{"compound": "ZrSnSe₄", "space_group": "Cmc2₁", "method": "HSE06+D3(BJ)", "remark": "doubtful: it includes the strain energy of another functional's geometry", "energy of formation [eV/atom]": -0.96}
{"compound": "Zr₄ZnGaC₂", "space_group": "P-6m2", "method": "SevenNet-l3i5 (machine-learned potential)", "volume [Å³/atom]": 17.1}
{"compound": "In₂Al₄PSb₅", "space_group": "P1", "system": "neutral vacancy on the In sublattice (V_In) (next to 1 P and 3 Sb), 24-atom cell, from the pure elements", "method": "PET-OMat-S (machine-learned potential)", "defect formation energy [eV]": 2.48}
{"compound": "RhNiP", "space_group": "P31m", "method": "PBEsol+DMFT", "largest lasting moment of a d shell in the paramagnet [μB]": 0.057, "largest instantaneous moment of a d shell [μB]": 1.181}
{"compound": "MnFe₆CoB₄", "space_group": "Cmm2", "system": "neutral Mn on the B site (Mn_B) (next to 2 B, 2 Co, 4 Fe and 2 Mn), 36-atom cell, from the pure elements", "method": "PBEsol", "remark": "doubtful", "defect formation energy [eV]": 2.55}
{"compound": "MgAgInS₃", "space_group": "Cm", "method": "r2SCAN", "energy of formation [eV/atom]": -0.92}
{"compound": "BaSr₅Ti₄O₁₄", "space_group": "Cmmm", "method": "rigid-ion Morse (force field)", "shear modulus (Hill average) [GPa]": 65.39, "Young's modulus (Hill average) [GPa]": 168.6, "highest zone-centre vibration of the computed cell [cm⁻¹]": 820.4, "energy of mixing from Sr3Ti2O7 and Ba3Ti2O7 in the I4/mmm structure [meV/atom]": 2.200, "Poisson's ratio (Hill average)": 0.289, "longitudinal speed of sound in a polycrystal [km/s]": 6.545}
{"compound": "Y4Al2O", "system": "(100) film, about 11 Å thick (on the ordered crystal's own axes), with Sc for the outermost Y", "method": "PBEsol", "mean distance to the nearest neighbour [Å]": 2.565, "height between the outermost atoms [Å]": 9.100, "distance from a replaced site to the nearest atom of the rest of the film [Å]": 2.103}
{"compound": "MgZn₂WO₆", "space_group": "R3", "system": "substitutional Al impurity at the Zn site (Al_Zn) (3-fold site), 1 in 8", "method": "optB86b-vdW", "net spin moment of the cell [μB]": 0.999, "largest spin moment on one atom [μB]": 0.259}
{"compound": "ThTi2O6", "space_group": "C2/m", "method": "PBEsol", "static permittivity": 30.9}
{"compound": "scheelite-type neodymium orthoarsenate(001) surface", "system": "5.7 Å film", "method": "PBEsol", "surface energy [J/m2]": 0.69}
{"compound": "Ga8N3P3Sb2", "space_group": "Pm", "system": "neutral Ga-on-Sb antisite (site 1 of 2), 32-atom cell, from the pure elements", "method": "SCAN+rVV10", "remark": "doubtful: it includes the strain energy of another functional's geometry", "defect formation energy [eV]": 0.44}
{"compound": "Ca₃Ag₂", "space_group": "P4/mbm", "method": "HSE12s", "calculated band gap [eV]": 0.00}
{"compound": "SnGe₃S₄Se₄", "space_group": "P222", "method": "PET-MAD-S 1.6+D3(BJ) (machine-learned potential)", "remark": "doubtful: it relaxed to a cell whose proportions differ from the given one's by over 8%", "energy of formation [eV/atom]": -0.34}
{"compound": "LaCeNi₂Bi₂", "space_group": "P-4m2", "method": "PBEsol+SOC", "density of states within about 0.4 eV of the Fermi level [states/eV per atom]": 1.360, "largest spin moment on one atom [μB]": 0.639, "largest orbital moment on one atom, in size [μB]": 0.641, "energy of mixing from LaNiBi and CeNiBi in the F-43m structure [meV/atom]": 5.972}
{"compound": "YRuSi", "space_group": "P4/nmm", "method": "PBEsol+DMFT", "largest lasting moment of a d shell in the paramagnet [μB]": 0.054, "largest instantaneous moment of a d shell [μB]": 1.428, "mass enhancement of the quasiparticles": 1.043}